formula	case	functional	remark	reactive adsorption energy from the gas (negative if exothermic) [eV]
Zr(NEtMe)4 adsorbed on Si(100)-(2×1), with one OH and one H on each dimer, and every OH on the same side of the row	coverage 0.42 per nm², reacted: ZrC12H33N4 (with H from the surface, on O)	ωB97M-V//r2SCAN+rVV10	not checked against measurements; other products may be lower	-2.65